{"formula": "Ba6PSe4", "sg": "Cmcm", "xc": "r2SCAN+rVV10", "per-atom electron population of the occupied Ba(5p) states": 6.0, "EF-referenced center of mass of the occupied Ba 5p partial DOS [eV]": -14.37, "per-atom electron population of the occupied P(3p) states": 4.9, "EF-referenced center of mass of the occupied P 3p partial DOS [eV]": -1.83, "per-atom electron population of the occupied Se(4p) states": 5.5, "EF-referenced center of mass of the occupied Se 4p partial DOS [eV]": -3.42}
{"formula": "Ga₈Ag₄La", "sg": "No. 139", "xc": "DFT (r2SCAN)", "per-atom electron population of the occupied La(5d) states": 2.3, "EF-referenced center of mass of the occupied La 5d partial DOS [eV]": -2.52, "per-atom electron population of the occupied La(4f) states": 0.2, "EF-referenced center of mass of the occupied La 4f partial DOS [eV]": -1.53, "per-atom electron population of the occupied Ag(4d) states": 9.7, "EF-referenced center of mass of the occupied Ag 4d partial DOS [eV]": -5.66}
{"formula": "Y₃LaB₂₄", "sg": "No. 65", "xc": "DFT (r2SCAN)", "per-atom electron population of the occupied B(2p) states": 2.5, "EF-referenced center of mass of the occupied B 2p partial DOS [eV]": -6.14}
{"formula": "BiTeO₃F", "sg": "No. 29", "xc": "DFT (r2SCAN)", "per-atom electron population of the occupied Bi(6s) states": 1.9, "centre of gravity of the occupied Bi 6s states with respect to the top of the valence band [eV]": -7.93, "per-atom electron population of the occupied Bi(6p) states": 1.2, "centre of gravity of the occupied Bi 6p states with respect to the top of the valence band [eV]": -4.05, "per-atom electron population of the occupied Te(5s) states": 1.4, "centre of gravity of the occupied Te 5s states with respect to the top of the valence band [eV]": -7.86}
{"formula": "ZnCu₂Pd₄", "sg": "No. 1", "xc": "DFT (r2SCAN)", "per-atom electron population of the occupied Pd(4d) states": 9.5, "EF-referenced center of mass of the occupied Pd 4d partial DOS [eV]": -2.53, "per-atom electron population of the occupied Cu(3d) states": 9.8, "EF-referenced center of mass of the occupied Cu 3d partial DOS [eV]": -2.45, "per-atom electron population of the occupied Zn(3d) states": 10, "EF-referenced center of mass of the occupied Zn 3d partial DOS [eV]": -7.09}
{"formula": "C₁₄H₁₄N₄O₆", "sg": "No. 2", "xc": "r2SCAN+rVV10", "per-atom electron population of the occupied N(2p) states": 3.7, "centre of gravity of the occupied N 2p states with respect to the top of the valence band [eV]": -6.02}
{"formula": "Ga₃Ni₄Ta", "sg": "No. 166", "xc": "DFT (r2SCAN)", "per-atom electron population of the occupied Ga(4p) states": 2.5, "EF-referenced center of mass of the occupied Ga 4p partial DOS [eV]": -4.37}
{"formula": "Li2USn3Se6", "sg": "C2/m", "xc": "r2SCAN+rVV10", "per-atom electron population of the occupied U(6d) states": 2.4, "per-atom electron population of the occupied U(5f) states": 2.9, "centre of gravity of the occupied U 5f states with respect to the top of the valence band [eV]": -1.00, "per-atom electron population of the occupied Sn(5s) states": 1.9, "centre of gravity of the occupied Sn 5s states with respect to the top of the valence band [eV]": -6.01, "per-atom electron population of the occupied Sn(5p) states": 1.6}
{"formula": "Sc5W2C7", "sg": "Cmmm", "xc": "DFT (r2SCAN)", "per-atom electron population of the occupied Sc(3d) states": 1.8, "EF-referenced center of mass of the occupied Sc 3d partial DOS [eV]": -2.63, "per-atom electron population of the occupied W(5d) states": 4.7, "EF-referenced center of mass of the occupied W 5d partial DOS [eV]": -3.35, "per-atom electron population of the occupied C(2p) states": 3.3, "EF-referenced center of mass of the occupied C 2p partial DOS [eV]": -3.97}
{"formula": "FeCr₅Nb₆", "sg": "No. 71", "xc": "DFT (r2SCAN)", "per-atom electron population of the occupied Nb(4d) states": 4.2, "EF-referenced center of mass of the occupied Nb 4d partial DOS [eV]": -2.28, "per-atom electron population of the occupied Cr(3d) states": 5.1, "EF-referenced center of mass of the occupied Cr 3d partial DOS [eV]": -1.61, "per-atom electron population of the occupied Fe(3d) states": 6.9, "EF-referenced center of mass of the occupied Fe 3d partial DOS [eV]": -1.89}
{"formula": "SnInAu₁₄", "sg": "No. 123", "xc": "DFT (r2SCAN)", "per-atom electron population of the occupied Sn(5s) states": 1.7, "EF-referenced center of mass of the occupied Sn 5s partial DOS [eV]": -7.46, "per-atom electron population of the occupied Sn(5p) states": 2.8, "EF-referenced center of mass of the occupied Sn 5p partial DOS [eV]": -4.39}
{"formula": "TlBe2VF8", "sg": "R-3", "xc": "r2SCAN+U", "per-atom electron population of the occupied F(2p) states": 5.6, "centre of gravity of the occupied F 2p states with respect to the top of the valence band [eV]": -4.43}
{"formula": "C₁₈H₁₅NO₆", "sg": "No. 2", "xc": "r2SCAN+rVV10", "per-atom electron population of the occupied C(2p) states": 2.7, "centre of gravity of the occupied C 2p states with respect to the top of the valence band [eV]": -4.18, "per-atom electron population of the occupied H(1s) states": 0.7, "centre of gravity of the occupied H 1s states with respect to the top of the valence band [eV]": -5.40, "per-atom electron population of the occupied O(2p) states": 4.4, "centre of gravity of the occupied O 2p states with respect to the top of the valence band [eV]": -3.48}
{"formula": "La3Pd8Cu", "sg": "R3m", "xc": "DFT (r2SCAN)", "per-atom electron population of the occupied Cu(3d) states": 9.8, "EF-referenced center of mass of the occupied Cu 3d partial DOS [eV]": -2.21}
{"formula": "BaK₄P₂S₈", "sg": "No. 72", "xc": "r2SCAN+rVV10", "per-atom electron population of the occupied K(3p) states": 6.0, "centre of gravity of the occupied K 3p states with respect to the top of the valence band [eV]": -13.01, "per-atom electron population of the occupied Ba(5p) states": 6.0, "centre of gravity of the occupied Ba 5p states with respect to the top of the valence band [eV]": -11.63, "per-atom electron population of the occupied P(3p) states": 2.8, "per-atom electron population of the occupied S(3p) states": 4.9}
{"formula": "InK₃C₁₂O₁₂F₁₈", "sg": "No. 147", "xc": "DFT (r2SCAN)", "per-atom electron population of the occupied K(3p) states": 6.0, "centre of gravity of the occupied K 3p states with respect to the top of the valence band [eV]": -11.02, "per-atom electron population of the occupied In(5s) states": 0.6, "centre of gravity of the occupied In 5s states with respect to the top of the valence band [eV]": -5.43, "per-atom electron population of the occupied In(5p) states": 0.8, "centre of gravity of the occupied In 5p states with respect to the top of the valence band [eV]": -4.54}